hcp Ru(10-10) under a thin melt-quenched Ta layer, layer of 26 atoms per nm², mean of 2 samples, cut with its top layer 0.78 Å above the next, 92 Å² surface cell by r2SCAN (remark: a learned potential made the layer; the samples are probably one ordered structure) → mean Ru-Ta bond length between added atoms and substrate 2.88 Å